When YHBr2 (No. 194) (biaxially strained by -1.2% in the (0001) plane) is calculated with r²SCAN+D3(BJ), the strain perpendicular to the (0001) plane is 0.537 %.

When InCsS2 (No. 140) is calculated with DFT (r2SCAN), the mass per unit volume is 4.216 g/cc, the mean nearest-neighbour (NN) spacing is 2.752 angstrom, the cell parameter a is 8.410 angstrom, the cell parameter along the c axis is 6.947 angstrom and the mean Cs-site bond distance (CN = 10) is 3.601 angstrom.

We ran DFT-PBEsol on In4Co (No. 139) and found that its DOS within ~0.4 eV of EF is 0.790 states/eV per atom and its highest Γ-point phonon frequency of the simulation cell is 206.0 cm⁻¹.

We ran PET-OMAD-S (machine-learned potential) on Y3Ag3ZrTe8 (R-3m) and found that its volume per atom is 29 Å^3/atom.

We ran DFT-PBEsol on LiHfPdGa (F-43m) and found that its volume per atom is 15 Å^3/atom.

When Ga3RuBa (No. 107) is calculated with DFT (r2SCAN), the DOS within ~0.2 eV of EF is 0.526 states/eV per atom, the ħω_p (directional average) is 2.943 eV, the basal-plane Drude plasma energy ħω_p is 2.910 eV, the ωp ∥ c is 3.009 eV, the mean ρ0 × λ over crystal directions is 25.08 10⁻¹⁶ Ω m² and the (ρλ)_ab is 22.69 10⁻¹⁶ Ω m².

We ran SG4 on Ag2SnF6 (P-31m) and found that its formation energy per atom is -1.7 eV/atom.

When Al2In3As4Sb (No. 44) is calculated with hybrid DFT (HSE06), the computed direct band gap is 0.893 eV and the directionally averaged hole effective mass (harmonic mean) is 0.144 m_e.

We ran hybrid DFT (HSE06) on In2NaKI3Br (No. 6) and found that its formation energy per atom is -1.1 eV/atom.

We ran PET-OMat-S (machine-learned potential) on WTiCAs (No. 187) (remark: without LO-TO splitting) and found that its highest Γ-point phonon frequency is 631 cm⁻¹.

When Cu2TeF6 (No. 148) is calculated with rVV10 (remark: doubtful: the gap is so narrow that the bands may be inverted), the conduction-band effective mass is 0.71 m_e.

When InTl3K2Br6 (No. 5) (biaxially strained by +0.5% in the (001) plane) is calculated with B3PW91, the computed band gap is 3.7 eV.

When InCdLiSe3 (No. 8) ((001) plane strained biaxially by +2.4%, remaining dimensions unchanged) is calculated with DFT-PBEsol, the E(ε) − E(0) is 7.766 meV/atom and the avg. in-plane stress (+ = tension) is 1.861 GPa.

When AlAg2 (No. 8) is calculated with BEEF-vdW, the computed band gap is 0.0 eV.

When Sr3BaCl4I4 (No. 107) is calculated with SG4, the average high-frequency dielectric constant is 3.525, the zero-frequency electronic refractive index (directional average) is 1.877 and the ne − no is -0.062.

When ZnIrLa (No. 187) (uniaxial [1-100] strain of +2.4%) is calculated with r²SCAN+SOC, the DOS within ~0.2 eV of EF is 0.473 states/eV per atom, the Fermi velocity averaged over the Fermi surface is 3.949 10⁵ m/s, the E(ε) − E(0) is -0.466 meV/atom and the axial stress under uniaxial loading (tensile positive) is -0.472 GPa.